Crystal	Space group	System	Functional	Result
Al2AsGaP2	Imm2, #44	(010) surface, thickness t = 11.7 Å	PBEsol	E_surf 1.0 J/m^2
indium(III) antimonide	-	film, in (10-10) orientation,, thickness ≈ 12 Å, As substituted for the outermost Sb	PBE+D3	calculated bandgap energy 0.6 eV
Al5N6Y	P2/m, #10	-	mBJ	electron effective mass 0.53 m_e
Cu3Ni2	R-3m, #166	(10-11) surface, thickness t = 8.6 Å	PBE	work function φ 4.7 eV